First-principles data

r2SCAN predicts that a K_Be center in α-beryllium monoxide has a Bader charge of the K atom in charge state -1 of 0.73 e.